Calculated properties

Cu3HfS4 (space group P-43m, No. 215) / PET-OMat-S (machine-learned potential) / bulk modulus K: 36 GPa
NbCr (space group Pm-3m, No. 221) / r2SCAN meta-GGA / bulk modulus K: 218 GPa